4H-SiC, nearest-neighbor V_Si–F_C pair, 4H polytype, charge +2, spin 3/2, on the hexagonal site of Si and the quasi-cubic site of C, about Cs symmetry, nucleus: Si with 4 C at 1.85 to 1.90 Å, 1.85 Å from the atom with the most spin, mean of 2 alike, the lower in isotropic coupling's size of 2 such by r²SCAN on HSE06 geometries (remark: a state with opposed spins is lower; not HSE06's ground state; the isotropic part lacks core polarization) => ²⁹Si isotropic hyperfine coupling constant 11.1 MHz, ²⁹Si anisotropic HFCC A_aniso (A∥ = A_iso + 2A_aniso) 0.10 MHz
Si2N2O (space group Cmc21), vacancy of Si, charge -1, spin 1/2, about C1 symmetry, nucleus: Si with 1 O at 1.63 Å and 3 N at 1.72 to 1.73 Å, 3.7 Å from the atom with the most spin by r²SCAN on HSE06 geometries (remark: this charge is never the stable one; the isotropic part lacks core polarization) => ²⁹Si isotropic hyperfine coupling constant 2.03 MHz, ²⁹Si anisotropic HFCC A_aniso (A∥ = A_iso + 2A_aniso) 0.24 MHz
α-quartz SiO2, nearest-neighbor H_i–H_i pair, charge -1, spin 1/2, about C2 symmetry, nucleus: Si with 2 H at 1.63 Å and 4 O at 1.68 to 1.73 Å, 1.63 Å from the atom with the most spin by PBEsol on HSE06 geometries (remark: this charge is never the stable one; the isotropic part lacks core polarization) => ²⁹Si isotropic hyperfine coupling constant 35.2 MHz, ²⁹Si anisotropic HFCC A_aniso (A∥ = A_iso + 2A_aniso) -12.5 MHz
Si, nearest-neighbor B_Si–Au_Si pair, charge 0, spin 1, about C1 symmetry, nucleus: Si with 4 Si at 2.35 to 2.36 Å, 6.81 Å from the atom with the most spin by HSE06 (remark: the ground state is unsure; the isotropic part lacks core polarization) => ²⁹Si isotropic hyperfine coupling constant -9.75 MHz, ²⁹Si anisotropic HFCC A_aniso (A∥ = A_iso + 2A_aniso) -2.05 MHz
beta-Si3N4, V_Si defect, charge -1, spin 1/2, about C1 symmetry, nucleus: Si with 4 N at 1.69 to 1.74 Å, 1.69 Å from the atom with the most spin by PBEsol on HSE06 geometries (remark: the isotropic part lacks core polarization) => ²⁹Si isotropic hyperfine coupling constant 17.4 MHz, ²⁹Si anisotropic HFCC A_aniso (A∥ = A_iso + 2A_aniso) -2.12 MHz
zircon-type ZrSiO4, N_O defect, charge 0, spin 1/2, about Cs symmetry, nucleus: Si with 3 O at 1.62 Å and 1 N at 1.71 Å, 1.71 Å from the atom with the most spin by PBEsol on HSE06 geometries (remark: the isotropic part lacks core polarization) => ²⁹Si isotropic hyperfine coupling constant 30.4 MHz, ²⁹Si anisotropic HFCC A_aniso (A∥ = A_iso + 2A_aniso) 0.97 MHz
zincblende SiGe, C_i defect, an ordered alloy, charge +1, spin 1/2, about C2v symmetry, nucleus: Si with 4 Ge at 2.38 to 2.40 Å, 6.94 Å from the atom with the most spin, mean of 4 alike by HSE06 (remark: sensitive to the k-mesh; the isotropic part lacks core polarization) => ²⁹Si isotropic hyperfine coupling constant -3.87 MHz, ²⁹Si anisotropic HFCC A_aniso (A∥ = A_iso + 2A_aniso) -0.17 MHz
baddeleyite-type HfO2, nearest-neighbor Si_Hf–C_O pair, charge +3, spin 1/2, on the O site with 3 Hf at a mean 2.08 Å, about C1 symmetry, nucleus: Si with 4 O at 1.71 to 1.83 Å and 1 C at 1.84 Å, part of the defect, 1.84 Å from the atom with the most spin by DD-PBE0 on HSE06 geometries (remark: the isotropic part lacks core polarization) => ²⁹Si isotropic hyperfine coupling constant -58.8 MHz, ²⁹Si anisotropic HFCC A_aniso (A∥ = A_iso + 2A_aniso) -5.85 MHz